Task: estimate the harmonic transition-state theory on r2SCAN+rVV10//rev-vdW-DF2 result for the reaction CoCp2* + O* → Co(Cp)* + cyclo[CH(O)CHCHCHCH]* on Co(0001) (remark: the same calculation in rev-vdW-DF2 missed its lab check on barriers; its magnetic state may differ from rev-vdW-DF2's; only an estimate, as no saddle converged).
Answer: lg(k_f/s⁻¹) at 200 °C, site-normalised, unit coverages 3.3, lg(k_f/s⁻¹) at 300 °C, site-normalised, unit coverages 4.9, lg(k_f/s⁻¹) at 400 °C, site-normalised, unit coverages 6.0 and log10 of the reverse rate coefficient in s⁻¹ per surface site at 300 °C, for unit coverages of the reacting species -3.2

Task: estimate the harmonic transition-state theory on r2SCAN+rVV10//rev-vdW-DF2 result for the reaction SiH4* → SiH3* + H* on Si-terminated PtSi(011) (axes b < a < c) precovered with 6.3 Cl per nm² (1.58 nm² cell) (remark: the same calculation in rev-vdW-DF2 missed its lab check on clean surfaces' barriers; the surface itself rearranges).
Answer: log10(k_f/s⁻¹) at 200 °C 6.5, log10(k_f/s⁻¹) at 300 °C 7.2, log10(k_f/s⁻¹) at 400 °C 7.6, log10 of the reverse rate coefficient in s⁻¹ per surface site at 300 °C, for unit coverages of the reacting species 7.5 and log10 of the probability of reaction per impinging gas molecule at 300 °C, provided the layer does not block it -5.5

Task: estimate the harmonic transition-state theory on rev-vdW-DF2 result for the reaction Co(CO)(NO)* → Co(NO)* + CO* on Al/Co-terminated CoAl(110) (remark: this method missed its lab check on barriers; a ligand is bound by another atom than usual).
Answer: log10(k_f/s⁻¹) at 200 °C 10.4, log10(k_f/s⁻¹) at 300 °C 11.1 and log10(k_f/s⁻¹) at 400 °C 11.6

Task: estimate the harmonic transition-state theory on r2SCAN+rVV10//rev-vdW-DF2 result for the reaction Mo(N(CH3)2)4* + H* → Mo(N(CH3)2)3* + HN(CH3)2* on Si-terminated tetragonal MoSi2(112) precovered with 4.8 H per nm² (slab cell with a surface area of 1.65 nm²) (remark: the same calculation in rev-vdW-DF2 missed its lab check on clean surfaces' barriers; the barrier may be too low, as DFT didn't follow the whole path; DFT didn't follow the whole path; may be too fast, as any rise to the separated fragments isn't counted).
Answer: lg(k_f/s⁻¹) at 200 °C, site-normalised, unit coverages -2.4, lg(k_f/s⁻¹) at 300 °C, site-normalised, unit coverages 0.3 and lg(k_f/s⁻¹) at 400 °C, site-normalised, unit coverages 2.2

Q: What does harmonic transition-state theory on r2SCAN+rVV10//rev-vdW-DF2 give for the reaction Ru(C6H6)(chd)* → Ru(C6H6)* + chd* on Ru(10-15) precovered with 5.9 CO per nm² (1.69 nm² cell, chd: 1,3-cyclohexadiene) (remark: the same calculation in rev-vdW-DF2 missed its lab check on clean surfaces' barriers; an adsorbate's ring lies on the surface, and has nearly left its metal; the barrier may be too high, as the path starts above the reactants' lowest state; DFT didn't follow the whole path; may be too fast, as any rise to the separated fragments isn't counted)?
A: The log10(k_f/s⁻¹) at 200 °C is -3.9, the log10(k_f/s⁻¹) at 300 °C is -0.9 and the log10(k_f/s⁻¹) at 400 °C is 1.2.

Task: estimate the harmonic transition-state theory on RPBE//rev-vdW-DF2 result for the loss of one Cl atom from adsorbed IrCl(CO)3 to the Ir(111) surface, leaving Ir(CO)3* and Cl*, at a chlorine precoverage of 6.8 atoms per nm² (slab cell with a surface area of 1.03 nm²) (remark: the barrier may be too high, as the path starts above the reactants' lowest state; the saddle has no imaginary mode on a rigid slab; may be too fast, as any rise to the separated fragments isn't counted; the reactant is unbound in this method, so this means little).
Answer: log10(k_f/s⁻¹) at 200 °C 5.4, log10(k_f/s⁻¹) at 300 °C 6.7 and log10(k_f/s⁻¹) at 400 °C 7.6

Q: What does harmonic transition-state theory on optB88-vdW//rev-vdW-DF2 give for the reaction SiH4* + F* → SiH3* + HF* on Si-terminated tetragonal WSi2(112) precovered with 16.9 F per nm² (1.24 nm² cell) (remark: the same calculation in rev-vdW-DF2 missed its lab check on clean surfaces' barriers; the surface itself rearranges; the layer rearranges into a lower form than its reference; the layer has a lower arrangement that the search missed; the layer rearranges into a higher form than its reference, and a lower one may exist; may include a further rebuilding of the surface)?
A: The lg(k_f/s⁻¹) at 200 °C, site-normalised, unit coverages is -15.5, the lg(k_f/s⁻¹) at 300 °C, site-normalised, unit coverages is -10.9 and the lg(k_f/s⁻¹) at 400 °C, site-normalised, unit coverages is -7.6.

Task: estimate the harmonic transition-state theory on r2SCAN+rVV10//rev-vdW-DF2 result for the transfer of HN(CH3)2 from adsorbed Ta(HN(CH3)2)(NH) onto the N-terminated ε-TaN(10-11) surface to leave adsorbed Ta(NH) (remark: the same calculation in rev-vdW-DF2 missed its lab check on barriers).
Answer: log10(k_f/s⁻¹) at 200 °C 4.2, log10(k_f/s⁻¹) at 300 °C 5.8, log10(k_f/s⁻¹) at 400 °C 6.9 and log10 of the reverse rate coefficient in s⁻¹ per surface site at 300 °C, for unit coverages of the reacting species 4.3

Task: estimate the harmonic transition-state theory on RPBE//rev-vdW-DF2 result for the reaction Ru(Me-amd)2(CO)2* → Ru(Me-amd)(CO)2* + Me-amd* on Al-terminated RuAl(100) precovered with 1.9 Me-amd per nm² (1.61 nm² cell, Me-amd: N,N'-dimethylacetamidinate) (remark: DFT didn't follow the whole path; may be too fast, as any rise to the separated fragments isn't counted; the reactant is unbound in this method, so this means little).
Answer: log10(k_f/s⁻¹) at 200 °C 9.0, log10(k_f/s⁻¹) at 300 °C 9.7 and log10(k_f/s⁻¹) at 400 °C 10.1

Q: What does harmonic transition-state theory on optB88-vdW//rev-vdW-DF2 give for the reaction SiClOCH(CH3)2* → SiOCH(CH3)2* + Cl* on Si/Ti-terminated Ti5Si3(0001) (remark: the same calculation in rev-vdW-DF2 missed its lab check on barriers; the program warned about an electronic state; the barrier may be far too high, as the top wasn't joined to the reactant; no saddle, as the path falls straight to the products)?
A: The log10(k_f/s⁻¹) at 200 °C is 3.0, the log10(k_f/s⁻¹) at 300 °C is 4.7, the log10(k_f/s⁻¹) at 400 °C is 6.0 and the log10 of the reverse rate coefficient in s⁻¹ per surface site at 300 °C, for unit coverages of the reacting species is -2.1.

Q: What does harmonic transition-state theory on r2SCAN+rVV10//rev-vdW-DF2 give for the reaction SiH2Br* → SiHBr* + H* on Si-terminated Mo5Si3(110) (remark: the same calculation in rev-vdW-DF2 missed its lab check on barriers)?
A: The log10(k_f/s⁻¹) at 200 °C is 5.2, the log10(k_f/s⁻¹) at 300 °C is 6.6, the log10(k_f/s⁻¹) at 400 °C is 7.7 and the log10 of the reverse rate coefficient in s⁻¹ per surface site at 300 °C, for unit coverages of the reacting species is 5.5.

Q: What does harmonic transition-state theory on rev-vdW-DF2 give for Cp abstraction from adsorbed AlH2Cp, giving adsorbed AlH2 and adsorbed Cp, on Al/Rh-terminated RhAl(110) (remark: this method missed its lab check on barriers; an adsorbate's ring lies on the surface, and has nearly left its metal)?
A: The log10(k_f/s⁻¹) at 200 °C is 9.9, the log10(k_f/s⁻¹) at 300 °C is 10.6 and the log10(k_f/s⁻¹) at 400 °C is 11.0.

Task: estimate the harmonic transition-state theory on RPBE//rev-vdW-DF2 result for the reaction Cu(hfac)(cod)* → Cu(cyclo[CCH2CH2CHCHCH2CH2CH])(hfac)* + H* on Al-terminated θ-CuAl2(001) precovered with 21.9 Cu per nm² (1.83 nm² cell, cod: 1,5-cyclooctadiene, hfac: hexafluoroacetylacetonate) (remark: the surface itself rearranges; the layer rearranges into a lower form than its reference; an adsorbed state may be short-lived; it may split as it lands; counts from the reactant's rearranged layer; the layer is metastable; may be too fast, as any rise to the separated fragments isn't counted; the reactant is unbound in this method, so this means little).
Answer: log10(k_f/s⁻¹) at 200 °C 3.2, log10(k_f/s⁻¹) at 300 °C 4.8 and log10(k_f/s⁻¹) at 400 °C 6.0

Task: estimate the harmonic transition-state theory on rev-vdW-DF2 result for the reaction CHCHCHCC* → CHCHCH* + C2* on Al/Cu-terminated η2-CuAl(001) (axes b < c < a) (remark: this method missed its lab check on barriers; the surface itself rearranges).
Answer: log10(k_f/s⁻¹) at 200 °C 3.3, log10(k_f/s⁻¹) at 300 °C 5.1, log10(k_f/s⁻¹) at 400 °C 6.4 and log10 of the reverse rate coefficient in s⁻¹ per surface site at 300 °C, for unit coverages of the reacting species 6.8

Q: What does harmonic transition-state theory on optB88-vdW//rev-vdW-DF2 give for the elementary step SiBrI* → SiI* + Br* on the Si-terminated (210) surface of HfSi (cell with b < c < a) (remark: the same calculation in rev-vdW-DF2 missed its lab check on barriers)?
A: The log10(k_f/s⁻¹) at 200 °C is 11.8, the log10(k_f/s⁻¹) at 300 °C is 12.0, the log10(k_f/s⁻¹) at 400 °C is 12.1 and the log10 of the reverse rate coefficient in s⁻¹ per surface site at 300 °C, for unit coverages of the reacting species is 10.0.

Task: estimate the harmonic transition-state theory on RPBE//rev-vdW-DF2 result for the bond-breaking step MoO2I2* → MoO2I* + I* on silicon-precovered molybdenum (321), 5.4 Si nm⁻² (slab cell with a surface area of 1.11 nm²) (remark: it may split as it lands; may be too fast, as any rise to the separated fragments isn't counted).
Answer: log10(k_f/s⁻¹) at 200 °C 9.1, log10(k_f/s⁻¹) at 300 °C 9.7 and log10(k_f/s⁻¹) at 400 °C 10.1

Task: estimate the harmonic transition-state theory on RPBE//rev-vdW-DF2 result for the reaction Al(CH3CH(CH2)CH3)3Cl* + Ni(tmeda)Cl* → Ni(CH3CH(CH2)CH3)(tmeda)Cl* + Al(CH3CH(CH2)CH3)2Cl* on Al-terminated NiAl(100) (tmeda: tetramethylethylenediamine) (remark: close to its periodic image, so may depend on the cell's size; only an estimate, as no saddle converged).
Answer: lg(k_f/s⁻¹) at 200 °C, site-normalised, unit coverages -24.5, lg(k_f/s⁻¹) at 300 °C, site-normalised, unit coverages -18.0, lg(k_f/s⁻¹) at 400 °C, site-normalised, unit coverages -13.4 and log10 of the reverse rate coefficient in s⁻¹ per surface site at 300 °C, for unit coverages of the reacting species 0.2

Q: What does harmonic transition-state theory on rev-vdW-DF2 give for the reaction Al(N(CH3)2)I* → AlI* + N(CH3)2* on Al-terminated D023-ZrAl3(110) (remark: this method missed its lab check on barriers)?
A: The log10(k_f/s⁻¹) at 200 °C is 3.8, the log10(k_f/s⁻¹) at 300 °C is 5.5, the log10(k_f/s⁻¹) at 400 °C is 6.7 and the log10 of the reverse rate coefficient in s⁻¹ per surface site at 300 °C, for unit coverages of the reacting species is 6.8.

Task: estimate the harmonic transition-state theory on optB88-vdW//rev-vdW-DF2 result for the reaction Rh(C2H4)2(Cp)* → Rh(C2H4)2* + (Cp)* on Rh(111) precovered with 5.1 O per nm² (slab cell with a surface area of 1.57 nm²) (remark: the same calculation in rev-vdW-DF2 missed its lab check on clean surfaces' barriers; only an estimate, as no saddle converged; may be too fast, as any rise to the separated fragments isn't counted).
Answer: log10(k_f/s⁻¹) at 200 °C 2.0, log10(k_f/s⁻¹) at 300 °C 3.8 and log10(k_f/s⁻¹) at 400 °C 5.0

Q: What does harmonic transition-state theory on optB88-vdW//rev-vdW-DF2 give for the reaction TiF4* + Si* → TiF3* + SiF* on Si/Ti-terminated C54-TiSi2(131) (axes a < b < c) (remark: the same calculation in rev-vdW-DF2 missed its lab check on barriers)?
A: The lg(k_f/s⁻¹) at 200 °C, site-normalised, unit coverages is 2.8, the lg(k_f/s⁻¹) at 300 °C, site-normalised, unit coverages is 4.5, the lg(k_f/s⁻¹) at 400 °C, site-normalised, unit coverages is 5.8 and the log10 of the reverse rate coefficient in s⁻¹ per surface site at 300 °C, for unit coverages of the reacting species is 4.9.

Task: estimate the harmonic transition-state theory on r2SCAN+rVV10//rev-vdW-DF2 result for the reaction Hf(HCl)(NH2)Cl2* → Hf(NH2)Cl2* + HCl* on Hf/N-terminated HfN(100) (remark: the same calculation in rev-vdW-DF2 missed its lab check on barriers; freeing the products takes more than this barrier; a reactant or product has no intact minimum; further bonds break past the saddle).
Answer: log10(k_f/s⁻¹) at 200 °C 9.0, log10(k_f/s⁻¹) at 300 °C 9.6 and log10(k_f/s⁻¹) at 400 °C 10.0

Q: What does harmonic transition-state theory on optB88-vdW//rev-vdW-DF2 give for the elementary step MoO2Cl2* → MoO2Cl* + Cl* on the Si termination of Mo3Si(110) at 17.7 nm⁻² Mo precoverage (slab cell with a surface area of 1.35 nm²) (remark: the same calculation in rev-vdW-DF2 missed its lab check on clean surfaces' barriers; an adsorbed state may be short-lived; it may split as it lands; may be too fast, as any rise to the separated fragments isn't counted)?
A: The log10(k_f/s⁻¹) at 200 °C is 12.2, the log10(k_f/s⁻¹) at 300 °C is 12.2 and the log10(k_f/s⁻¹) at 400 °C is 12.3.

Q: What does harmonic transition-state theory on r2SCAN+rVV10//rev-vdW-DF2 give for CH3N(CH)CH2CH2N(CH3)CH3* → CH3N(CH3)CH2CH2NCH3* + CH* on Al-terminated Ni2Al3(10-11) (remark: the same calculation in rev-vdW-DF2 missed its lab check on barriers)?
A: The log10(k_f/s⁻¹) at 200 °C is 6.3, the log10(k_f/s⁻¹) at 300 °C is 7.6, the log10(k_f/s⁻¹) at 400 °C is 8.5 and the log10 of the reverse rate coefficient in s⁻¹ per surface site at 300 °C, for unit coverages of the reacting species is -10.8.

Task: estimate the harmonic transition-state theory on optB88-vdW//rev-vdW-DF2 result for the surface step Ni(CO)4(ads) → Ni(CO)3(ads) + CO(ads) on Ni/Si-terminated NiSi(111) with a preadsorbed Cl coverage of 5.2 nm⁻² (slab cell with a surface area of 1.16 nm²) (remark: the same calculation in rev-vdW-DF2 missed its lab check on clean surfaces' barriers; an adsorbed state may be short-lived; the barrier may be far too high, as the path may not begin at the reactant's lowest pose; the layer rearranges into a higher form than its reference, and a lower one may exist; the search may have missed a lower arrangement of the layer; the barrier may be far too high, as the top wasn't joined to the reactant; no saddle, as the path falls straight to the products; may be too fast, as any rise to the separated fragments isn't counted).
Answer: log10(k_f/s⁻¹) at 200 °C 0.5, log10(k_f/s⁻¹) at 300 °C 2.3 and log10(k_f/s⁻¹) at 400 °C 3.6

Task: estimate the harmonic transition-state theory on RPBE//rev-vdW-DF2 result for CN(ads) → C(ads) + N(ads) on CoSi2(110) with Co/Si termination.
Answer: log10(k_f/s⁻¹) at 200 °C -2.9, log10(k_f/s⁻¹) at 300 °C -0.2, log10(k_f/s⁻¹) at 400 °C 1.7 and log10 of the reverse rate coefficient in s⁻¹ per surface site at 300 °C, for unit coverages of the reacting species 3.6

Task: estimate the harmonic transition-state theory on r2SCAN+rVV10//rev-vdW-DF2 result for the reaction Al(N(CH3)2)3* → Al(N(CH3)2)2* + N(CH3)2* on Al/Sc-terminated Al3Sc(111) precovered with 2.0 (MeCp) per nm² (slab cell with a surface area of 2.03 nm²) (remark: the same calculation in rev-vdW-DF2 missed its lab check on clean surfaces' barriers; the surface itself rearranges; may be too fast, as any rise to the separated fragments isn't counted).
Answer: log10(k_f/s⁻¹) at 200 °C 7.4, log10(k_f/s⁻¹) at 300 °C 8.3, log10(k_f/s⁻¹) at 400 °C 9.0 and log10 of the probability of reaction per impinging gas molecule at 300 °C, provided the layer does not block it 0.0

Q: What does harmonic transition-state theory on rev-vdW-DF2 give for the decomposition of HBr* to Br* and H* on the (10-12) surface of NbSi2, Si-terminated and precovered with 6.5 Br per nm² (slab cell with a surface area of 1.53 nm²) (remark: this method missed its lab check on clean surfaces' barriers; the surface itself rearranges)?
A: The log10(k_f/s⁻¹) at 200 °C is 5.8, the log10(k_f/s⁻¹) at 300 °C is 6.9, the log10(k_f/s⁻¹) at 400 °C is 7.7, the log10 of the reverse rate coefficient in s⁻¹ per surface site at 300 °C, for unit coverages of the reacting species is 2.7 and the log10 of the probability of reaction per impinging gas molecule at 300 °C, provided the layer does not block it is -5.4.

Q: What does harmonic transition-state theory on r2SCAN+rVV10//rev-vdW-DF2 give for the reaction HCl* → Cl* + H* on Si-terminated IrSi(011) (axes b < a < c) precovered with 8.9 Cl per nm² (slab cell with a surface area of 1.57 nm²) (remark: the same calculation in rev-vdW-DF2 missed its lab check on clean surfaces' barriers)?
A: The log10(k_f/s⁻¹) at 200 °C is 11.4, the log10(k_f/s⁻¹) at 300 °C is 11.3, the log10(k_f/s⁻¹) at 400 °C is 11.2 and the log10 of the reverse rate coefficient in s⁻¹ per surface site at 300 °C, for unit coverages of the reacting species is 4.7.

Task: estimate the harmonic transition-state theory on RPBE//rev-vdW-DF2 result for CH3C(CH)O* → CH3CO* + CH* on Pt(111).
Answer: log10(k_f/s⁻¹) at 200 °C 2.8, log10(k_f/s⁻¹) at 300 °C 4.5, log10(k_f/s⁻¹) at 400 °C 5.7 and log10 of the reverse rate coefficient in s⁻¹ per surface site at 300 °C, for unit coverages of the reacting species -0.9

Task: estimate the harmonic transition-state theory on rev-vdW-DF2 result for the reaction Zr(cyclo[CCHCHCHCH])CpCl2* → ZrCpCl2* + cyclo[CCHCHCHCH]* on Si-terminated ZrSi2(021) (axes c < a < b) (remark: this method missed its lab check on barriers; the saddle has no imaginary mode on a rigid slab; the barrier may be too low, as DFT didn't follow the whole path; DFT didn't follow the whole path).
Answer: log10(k_f/s⁻¹) at 200 °C -0.8, log10(k_f/s⁻¹) at 300 °C 1.6, log10(k_f/s⁻¹) at 400 °C 3.4 and log10 of the reverse rate coefficient in s⁻¹ per surface site at 300 °C, for unit coverages of the reacting species -2.8